crystal & symmetry & case & functional & remark & result \\
\hline
gaseous 2-C4F6 & - & name: hexafluoro-2-butyne & binary-encounter-Bethe (BEB) theory on Hartree-Fock orbitals with an ωB97M-V threshold & - & total electron-impact ionization cross section at the peak 10.9 Å² \\
SnF$_4$ (001) & - & reaction Sn* + 4 F* + 3 Sn(acac)2(g) → Sn vacancy + SnF(acac)3(g) + 3 SnF(acac)(g) at a top Sn atom (originally bonded to 6 F), 1.65 nm^2 surface supercell & RPBE//r²SCAN+rVV10 & r2SCAN+rVV10 missed its lab check on which materials etch & ΔE$_{overall}$ per atom removed 0.63 eV \\
low-density a-InGaZnO$_4$ model with ρ = 5.24 g·cm⁻³ & - & Zn atom (bonded to 4 O; 2.44 Å from the defect) at interstitial H (charge -1; as a hydroxyl; nearest metals Zn at 2.4 Å, In at 2.6 Å, In at 3.0 Å, Ga at 3.2 Å and Ga at 3.2 Å) & r2SCAN meta-GGA & such values missed their lab check; a learned potential made the glass; metals trap two of the electrons, and in HSE06 such forms are almost never as stable as charge +1; includes a lasting rearrangement of the glass & electric quadrupole interaction constant C_Q(⁶⁷Zn) -24.8 MHz; asymmetry parameter of the nuclear quadrupole interaction 0.40 \\
Heusler Ru$_2$NbAl & - & single-crystalline, specularity parameter p = 0, average over crystal orientations & RPBE + a Boltzmann size-effect model & not checked against measurements; its bulk resistivity comes from a calculation that missed its lab check; it has a gap in HSE06, so may be no metal & resistivity of a 5 nm wide square wire at 295 K 276 micro-ohm cm; resistivity of a 10 nm wide square wire at 295 K 158 micro-ohm cm; resistivity of a 20 nm wide square wire at 295 K 97.4 micro-ohm cm; resistivity of a 50 nm wide square wire at 295 K 60.2 micro-ohm cm \\
BCl3 adsorbed on Ge(100)-(2×1), with one Cl on each dimer atom & - & coverage 0.78 per nm², intact & r²SCAN+rVV10 & - & net atoms-in-molecules (Bader) charge on the adsorbate 0.00 e; change in vacuum level on adsorption 0.03 eV \\
layered hexagonal Al$_{0.67}$Sc$_{0.33}$N doped with 8.33 cat% Y, held flat & - & epitaxial constraint: wurtzite-phase (0001), biaxial strain 0%, single quasirandom configuration, Al$_{28}$Sc$_{16}$Y$_4$N$_{48}$ & HSE06 on r²SCAN+rVV10 geometries & not checked against measurements & highest occupied level with respect to that of the wurtzite film, using the anions for alignment 1.30 eV; conduction-band minimum (CBM) position vs. that of the WZ film, with energies lined up at the anions -0.85 eV \\
amorphous ternary oxide containing gallium and zinc in a mole ratio of 1 to 1 & - & Ga atom (bonded to 4 O at 1.81 to 1.89 Å) (the higher in coupling of 2 such), defect-free, melt-quenched sample 1 & HSE06 on r²SCAN geometries & such values missed their lab check; a learned potential made the glass & gallium-71 quadrupolar coupling C_Q 19.7 MHz \\
uncovered (111) face of rhodium & - & Cl atom (bonded to 3 Rh of the surface) of the adsorbed product of the step AlCl3 → AlCl2* + Cl*, adsorbed at a surface density of 1.01 × 10¹⁴ per cm² & r²SCAN ΔSCF on r²SCAN+rVV10 geometries & its lab check passed, but had no case like this; the product may have lower forms & Cl 2p3/2 core-level binding energy relative to E$_F$ (calibrated against one experimental peak) 198.56 eV \\
amorphous AlOF (a-AlOF) & - & reaction Al* + F* + HCOOH(g) → Al(HCOO)* + HF(g) at a top Al atom (originally bonded to 4 F and 2 O), surface: rebuilt, cell area: 1.39 nm² & r²SCAN+rVV10 & not checked against measurements; one site of one small amorphous model & reaction energy of ligand uptake -0.78 eV \\
amorphous InGaZnO_x (In/Ga/Zn molar ratio 1/1/2) & - & O atom (bonded to 3 In and 1 Zn; 2.99 Å from the defect) at an O vacancy holding one H (charge +1; as H on metal; the missing O was bonded to 3 In and 1 Zn; nearest metals Zn at 1.9 Å, In at 2.2 Å, In at 2.3 Å, In at 2.7 Å and Zn at 3.6 Å) & HSE06 on r²SCAN geometries & such values missed their lab check; a learned potential made the glass; includes a lasting rearrangement of the glass & C_Q(¹⁷O) -2.26 MHz \\
TiN (100), bare & - & reaction [C6H6N]* + Ru(dmbd)(CO)3 → [C6H6N]Ru(dmbd)(CO)2* + CO (Ru(dmbd)(CO)3 = tricarbonyl(2,3-dimethylbutadiene)ruthenium) at a full inhibitor layer of aniline (bound by aniline → C6H6N* + ½ H2; 4.5 per nm²), less one molecule per cell,, simulation cell cross-section 1.78 nm² & rev-vdW-DF2//r²SCAN+rVV10 & not checked against measurements; an unconfirmed saddle & E$_{TS}$ relative to the separated reactants 2.06 eV; E$_{TS}$ − E$_{IS}$, with the adsorbed state as initial state (IS) 2.32 eV \\
isolated S⁰–Os⁰ atom pair & - & lowest electronic state found, unrestricted calculation & scalar-relativistic Hartree-Fock & unlike r2SCAN's & number of unpaired electrons (n$_α$ − n$_β$) at r = 1.5 Å 2; number of unpaired electrons (n$_α$ − n$_β$) at r = 1.6 Å 4; number of unpaired electrons (n$_α$ − n$_β$) at r = 1.8 Å 4 \\
aqueous conversion of [Ce(H2PO4)(H2O)7]²⁺ (square antiprismatic, doublet, ligand bound by 1 phosphoryl O, protonated at phosphoryl O ×2) to [Ce(H2PO4)(H2O)6]²⁺ (capped trigonal prismatic, doublet, ligand bound by 1 phosphoryl O, protonated at phosphoryl O ×2) & - & balanced by liquid water; ligand, in any protonation state: phosphate & r²SCAN-D4/SMD//B3LYP-D4 with no outer waters & not checked against measurements; Ce's f orbital was held fixed, which can move it by several kJ/mol & standard Gibbs energy change at 25 °C 2.0 kJ/mol \\
AlN & P63mc & ordered alloy with C on 1 of 8 Al sites, wurtzite structure, neutral Al7CN8 cell of symmetry P3m1, in tension along [0001], other stresses relaxed & r2SCAN meta-GGA & run without spin, though a magnetic state lies lower at the highest stress & smallest carbon–nitrogen separation at maximum stress between atoms that were neighbours at zero strain 1.52 Å; max. C-N interatomic distance at max. stress (zero-strain neighbor list) 1.77 Å; smallest aluminum–nitrogen separation at maximum stress between atoms that were neighbours at zero strain 1.86 Å; max. Al-N interatomic distance at max. stress (zero-strain neighbor list) 2.05 Å \\
gas-phase ion-pair formation e⁻ + WCp(NO) → W(NO)⁺ + Cp⁻ + e⁻ & - & - & B2GP-PLYP-D3(BJ)//ωB97X-D3(BJ) & not checked against measurements; a ground state's spin is unsure; spin-contaminated & thermochemical threshold at 0 K 10.75 eV \\
iridium & No. 225 & zinc on an iridium site at a coherent twin boundary (CTB) on (111) & r2SCAN meta-GGA & this method missed its lab check & Δγ per 1% of sites (dilute random solution estimate) -7.4 mJ/m² \\
amorphous InGaZnO_x (In/Ga/Zn molar ratio 2/2/1) & - & O atom (of a hydroxyl; neighbours Ga at 1.87 Å (which has 4 O), In at 2.21 Å (5 O); H at 0.978 Å; 0.98 Å from the defect) at interstitial H (charge -1; as a hydroxyl; nearest metals Ga at 2.5 Å, In at 2.7 Å, Ga at 3.2 Å, In at 3.2 Å and Ga at 3.5 Å) & LAK ΔSCF on r²SCAN geometries & a learned potential made the glass; it may ionize in a larger cell; metals trap two of the electrons, and in HSE06 such forms are almost never as stable as charge +1; includes a lasting rearrangement of the glass; without the cell's charged background, about 0.2 eV higher per unit of positive charge & ΔE$_B$(O 1s) with respect to the pristine-film O average 1.68 eV \\
isolated Al⁰–Ar⁰ atom pair & - & projectile: Ar, target: Al at rest, energy: lab frame, scattering: classical, potential: repulsive part, state: lowest found & scalar-relativistic r²SCAN & not checked against measurements & nuclear stopping cross-section S$_n$(E) at E = 248 eV 392 eV Å²; nuclear stopping cross-section S$_n$(E) at E = 744 eV 599 eV Å²; nuclear stopping cross-section S$_n$(E) at E = 2481 eV 879 eV Å²; nuclear stopping cross-section S$_n$(E) at E = 7442 eV 1090 eV Å² \\
adsorbed nickel cluster of 4 atoms on clean GaN(10$\bar{1}$0) & - & lowest-energy structure found, unreacted with the surface & r²SCAN+rVV10 & this method missed its lab check & E$_b$ = [n E$_{adatom}$/slab − E$_{cluster}$/slab − (n − 1) E$_{slab}$]/n 0.83 eV; dissociation energy for loss of one atom as an isolated adatom 1.11 eV; E$_f$/atom, referenced to the bulk metal 1.23 eV; E$_{bind}$ per atom, free-atom reference (positive = stable) 3.61 eV; energy required to break up into separate 2- and 2-atom clusters on the surface 0.63 eV \\
the aqueous conversion of [Ru(C4H13N3)(H2O)3]³⁺ (octahedral, doublet, ligand bound by 3 amine N) to [Ru(C4H14N3)(OH)(H2O)3]³⁺ (octahedral, doublet, ligand bound by 2 amine N, protonated at amine N) & - & balanced by liquid water; ligand, in any protonation state: diethylenetriamine & ωB97M-V/SMD//B3LYP-D4 with no outer waters & not checked against measurements & standard Gibbs energy change at 25 °C 17.9 kJ/mol \\
rutile germanium oxide & No. 136 & Na-for-Ge substitution & DD-RSH-CAM & - & shortest Na–O separation, defect charge -1 2.07 Å; displacement of Na from the lattice site in charge state -1 0.00 Å; shortest Na–O separation, defect charge -2 2.06 Å; displacement of Na from the lattice site in charge state -2 0.04 Å; shortest Na–O separation, defect charge -3 2.08 Å; displacement of Na from the lattice site in charge state -3 0.00 Å \\
P21/c HfO$_2$ with 12.5% of the cations replaced by Sc and 12.5% by Ta & - & zero external stress, random alloy modelled by one Hf$_{24}$Sc$_4$Ta$_4$O$_{64}$ SQS & HSE06 hybrid DFT & not checked against measurements & shortest pseudocubic lattice parameter 5.101 Å; median of the three pseudocubic lattice parameters 5.150 Å; largest pseudocubic lattice parameter 5.280 Å \\
uncovered (0001) face of ruthenium & - & surface Ru atom (bonded to 9 Ru, and to Cl of the adsorbate; level with the adsorbate-free surface's top heavy atom; one of 11 alike) beside reacted SnCl4 (split into Sn (on Ru) and 4 × Cl (on Ru)), adsorbed at a surface density of 0.99 × 10¹⁴ per cm² & r²SCAN on r²SCAN+rVV10 geometries & other products may be lower & ground-state q$_{Bader}$(Ru) 0.11 e; Bader charge on Ru in the core-hole state, including the charge of the hole -0.18 e; difference between the highest and lowest initial-state Ru 3d5/2 shifts of like atoms 0.17 eV \\
indium(III) phosphide & No. 216 & strained along the (100) plane normal, no lateral cell relaxation & r2SCAN meta-GGA & - & relative change in volume ΔV/V$_0$ under 36% tensile strain 36.0 %; relative change in volume ΔV/V$_0$ under 39% tensile strain 39.0 %; relative change in volume ΔV/V$_0$ under 42% tensile strain 42.0 %; relative change in volume ΔV/V$_0$ under 45% tensile strain 45.0 % \\
Si & Fd-3m & interstitial K at the intrinsic stacking fault on (111), charge +1 & HSE06 on r²SCAN geometries (VASP) & not checked against measurements & segregation energy for the most stable site in the planar fault, with negative values meaning binding -1.559 eV \\
hydroxylated monoclinic ZrO2(-111), with 4.5 bridging OH per nm² & - & Si atom (bonded to 2 N and 2 C) of intact adsorbed SiMe2(NMe2)2, coverage 0.75 per nm² & r²SCAN+rVV10 & a bond of the surface opens & shortest Si-N bond distance 1.79 Å; largest bonded Si–N distance 1.80 Å; shortest Si-C bond distance 1.87 Å; largest bonded Si–C distance 1.88 Å; perpendicular height above the outermost heavy atom of the adsorbate-free substrate 1.9 Å \\
Ce-doped polar orthorhombic Hf$_{0.5}$Zr$_{0.5}$O$_2$ (Pca2₁) with Ce on 6.25% of cation sites & - & (111) thin film under -2% epitaxial strain, equal biaxial, one Hf$_{15}$Zr$_{15}$Ce$_2$O$_{64}$ SQS supercell, single-domain, Cartesian 1 along the longest lattice vector of the polar cell, 3 along +P with fluorite as the zero of polarization & DFT (PBEsol) & not checked against measurements & piezoelectric tensor component e$_{33}$ -1.88 C/m2; piezoelectric tensor component e$_{31}$ -1.14 C/m2; piezoelectric tensor component e$_{32}$ -1.66 C/m2; piezoelectric tensor component e$_{15}$ -0.10 C/m2; piezoelectric tensor component e$_{24}$ 0.79 C/m2 \\
carborundum & No. 186 & 4H polytype, pure shear stress on the (10$\bar{1}$0) plane in the [0001] direction & r2SCAN meta-GGA & - & length of the most stretched Si–C bond at 17.5% shear strain 1.993 Å; length of the most stretched Si–C bond at 21% shear strain 2.031 Å; length of the most stretched Si–C bond at 24.5% shear strain 2.078 Å; length of the most stretched Si–C bond at 28% shear strain 2.150 Å; length of the most stretched Si–C bond at 29.8% shear strain 2.238 Å \\
theta-Al$_2$O$_3$ ($\bar{2}$01) slab model (space group C2/m, 4 cation layers, no substrate) & - & indexed with a = 11.8 Å, b = 2.9 Å, c = 5.6 Å, no adsorbates & HSE06 on r²SCAN+rVV10 geometries & not checked against measurements & energy of the crystal that it was cut from relative to the bulk α (corundum, R-3c) phase 44.9 meV per cation \\
slab model of the orthorhombic Pca21 HfO$_2$ (111) surface (free-standing, 5 cation layers) & - & P ∥ c, 3 HCl(ads) per face, 45 Å² cell & one-shot HSE06 on r²SCAN+rVV10 orbitals and geometries & this method missed its lab check; sensitive to the arrangement of H; the k-mesh can miss a band edge & ionisation energy from the bulk band edge (polarisation's positive face) 8.27 eV; IE from the bulk valence band edge (P⁻ face) 9.96 eV \\
beta-Ga2O3 & C2/m & N on O's site next to a vacancy of Ga, charge -1, spin 1/2, on the Ga site with 4 O at a mean 1.84 Å and the O site with 3 Ga at a mean 1.87 Å, about C1 symmetry, nucleus: Ga with 5 O at 1.92 to 2.01 Å and 1 N at 2.12 Å, part of the defect, 2.12 Å from the atom with the most spin & HSE06 hybrid DFT & this charge is never the stable one & ⁶⁹Ga quadrupolar coupling constant C$_Q$ -21.6 MHz; nuclear quadrupole coupling asymmetry η 0.16; spin density integrated over the atom's Voronoi cell -0.003 electrons; PAW-sphere s spin population of the atom -0.003 electrons; l = 1 component of the spin population in the atom's PAW sphere -0.004 electrons; d-orbital spin population in the atom's PAW sphere 0.001 electrons \\
wurtzite-type AlN with scandium substituted on 41.7% of the cation sites & - & (0001) film, biaxial strain ε = -1%, one Al$_{28}$Sc$_{20}$N$_{48}$ quasirandom cell, no domain walls & r²SCAN+rVV10 & not checked against measurements; functionals disagree widely & clamped-film piezoelectric coefficient d$_{33}$,f along the film normal 12.30 pm/V \\